DFT results

Calculations on Mo substituting for Nb (site 2 of 2) in LaYNb2O8 in C2 (1 in 4) with r²SCAN+D3(BJ) yield a substitution energy of 3.26 eV. With PET-OMat-S (machine-learned potential), we obtain for a Pb(In) center (site 5 of 6) in In6Al2N7As in No. 8 (1 of 12 replaced) a substitution energy of 1.89 eV.